DFT results

We ran DFT-r2SCAN on ScZr3Ru4Te4 (P-43m) and found that its atomic volume is 20.8 A^3/atom.
We ran DFT-r2SCAN on NaAlO$_{2}$ (No. 33) and found that its atomic volume is 12.3 A^3/atom.
We ran DFT-r2SCAN on Hf$_{3}$Ta$_{2}$Si$_{3}$ (No. 193) and found that its atomic volume is 17.3 A^3/atom.
We ran DFT-r2SCAN on Hf$_{5}$Ge$_{2}$Si$_{3}$O$_{20}$ (No. 141) and found that its atomic volume is 11.1 A^3/atom.
We ran DFT-r2SCAN on LiPa$_{2}$TaO$_{8}$ (No. 3) and found that its atomic volume is 12.1 A^3/atom.
When Ta$_{2}$Si$_{3}$As (No. 151) is calculated with DFT-r2SCAN, the atomic volume is 14.8 A^3/atom.
We ran r2SCAN+U on Y$_{3}$TiO$_{6}$ (No. 206) and found that its atomic volume is 13.9 A^3/atom.
When Pb$_{8}$Tc$_{2}$O$_{11}$ (No. 126) is calculated with DFT-r2SCAN, the atomic volume is 20.5 A^3/atom.